With PET-MAD-S 1.6 (machine-learned potential), we obtain for Y2Pd5PtSi (Cm) a bulk modulus B of 139 GPa.

Calculations on an atomically thin sheet of BrClZr (P2_1/m) (1 layer) with r²SCAN+D3(BJ) yield an EA of 3.99 eV.

Calculations on a film with its surfaces parallel to the (001) planes of In2PdZr (about 10 Å thick (on the ordered crystal's own axes)) with rev-vdW-DF2 yield a theoretical E_gap of 0.00 eV.

With DFT-LDA, we obtain for a (010) film of In5Ge (about 8 Å thick, with Al for the outermost In) a DOS near E_F (about ±0.2 eV) of 0.494 states/eV per atom.